formula  system  functional  remark  C 1s binding energy (referenced to the vacuum level of the adsorbate-free surface, calibrated to one measured line) [eV]
α-cristobalite SiO2(101) with 2.4 OSiMe3 and 2.4 OH per nm²  C atom (in a molecule with no bond to the surface; bonded to 3 H and N; one of 8 alike) of intact adsorbed Zr(NMe2)4, coverage 0.61 per nm²  HSE06 ΔSCF on r2SCAN+rVV10 geometries  its lab check passed, but had no case like this; one of several forms of this termination  290.12